Simulation summary

According to r²SCAN+rVV10, In7SnCAs7S32 (space group P1) has a mean atomic volume of 25 Å³/atom.

At the r²SCAN level, ZrTaN2 (space group P63/mmc) shows a calculated density of 11.09 g/cm^3, an energy relative to competing phases of 146 meV/atom, an atomization energy per atom of 7.32 eV per atom and an electronic DOS g(E$_F$) of 0.45 per eV per atom.

At the r²SCAN level, Au$_2$N$_2$TaTi$_2$ (space group R-3m) shows a calculated density of 12.46 g/cm^3, an atomization energy per atom of 5.85 eV per atom and an electronic DOS g(E$_F$) of 0.611 per eV per atom.

At the r²SCAN+rVV10 level, S$_8$Ta$_3$W (space group Pma2) shows a calculated density of 6.99 g/cm^3, an energy relative to competing phases of 47 meV/atom, an atomization energy per atom of 5.92 eV per atom and an electronic DOS g(E$_F$) of 0.24 per eV per atom.

At the r²SCAN level, the (-221) surface of As$_{24}$BeHfMg$_{11}$Si$_{11}$ (space group P1) shows an E$_{surf}$ of 0.8 J/m2.

At the r²SCAN+U level, Cu2Ti5O11 (space group P1) shows a formation enthalpy of -2.8 eV per atom.

At the PBEsol level, Ag$_4$Al$_3$Cd$_2$ (space group R-3m) shows a K$_0$ of 97 GPa.

At the r²SCAN+rVV10 level, Mg$_{30}$Se$_{32}$Sn (space group Pm-3m) shows a total magnetic moment per atom of 0.0 μB per atom.

According to r²SCAN+rVV10, As$_3$BiO$_6$ (space group P-3) has a calculated density of 5.14 g/cm^3, an energy relative to competing phases of 61 meV/atom and an atomization energy per atom of 4.17 eV per atom.

According to HSE06, Al$_2$MgO$_4$ spinel has a static relative permittivity of 8. In the lab, Al2MgO4 (Fd-3m) shows a static permittivity of 8.2 (spinel, ceramic, at 1 kHz).

At the r²SCAN+rVV10 level, the (101) surface of Ag$_2$CdP$_4$Si$_2$ (space group I-4) (remark: perhaps lowered by a distortion) shows an E$_{surf}$ of 0.5 J/m2.

According to r²SCAN, CHfN$_2$Ti$_2$ (space group P3m1) has a calculated density of 8.30 g/cm^3, an energy relative to competing phases of 63 meV/atom, an atomization energy per atom of 7.12 eV per atom and an electronic DOS g(E$_F$) of 0.37 per eV per atom.

At the r²SCAN level, Ni$_5$Pr$_{12}$Tl (space group Immm) shows a calculated density of 7.23 g/cm^3, an energy relative to competing phases of -1 meV/atom and an electronic DOS g(E$_F$) of 0.84 per eV per atom.

According to PBEsol, Sr3Rh4 (space group Immm) (remark: the magnetic order is undecided) has a total magnetic moment per atom of 0.0 μB per atom.

At the r²SCAN+rVV10 level, InNaP$_2$S$_6$ (space group R3) shows a total magnetic moment per atom of 0.0 μB per atom.

According to r²SCAN, AlCd$_2$Pt$_5$Si$_7$ (space group R3m) has a mean atomic volume of 17 Å³/atom.

According to r²SCAN, B37N35 (space group P1) has a mean atomic volume of 9 Å³/atom.

According to r²SCAN+rVV10, Mg$_{17}$OsS$_{18}$ (space group Pmmm) has a formation enthalpy of -1.6 eV per atom.

According to r²SCAN, B$_5$O$_{10}$TlZn (space group P2$_1$/c) has a calculated density of 5.22 g/cm^3, an energy relative to competing phases of 26 meV/atom and an atomization energy per atom of 5.90 eV per atom.

According to r²SCAN, C$_6$Ga$_2$Zr$_9$ (space group C2/m) has a total magnetic moment per atom of 0.0 μB per atom.

At the r²SCAN level, the (100) surface of Ba3ZnO (space group Pnma) (remark: on (100), N next to Ba, H to Ba and O) shows a DFT-r2SCAN reaction barrier for NH$_3$ dissociation from the adsorbed molecular precursor of 0.36 eV and a TS energy for NH$_3$ bond scission calculated with the r2SCAN meta-GGA of -0.19 eV.

At the HSE06 with spin-orbit coupling level, Bi$_2$OSr$_4$ (space group P2$_1$/c) shows a computed bandgap of 0.6 eV.

According to r²SCAN, CuGa$_4$Li$_3$S$_8$ (space group P-4) has a mean atomic volume of 20 Å³/atom.

At the r²SCAN level, the (001) surface of Ho15Ga29Sb (space group Cm) shows an E$_{surf}$ of 1.0 J/m2.